1. a-(Ta2O5)0.466(Ga2O3)0.229(PbO)0.305: r2SCAN+rVV10 (remark: a learned potential made the glass) density 7.305 g/cm³, Young's modulus 77.938 GPa, mean coordination of the cations 5.459, mean bond length 2.072 Å, formation energy -2.589 eV/atom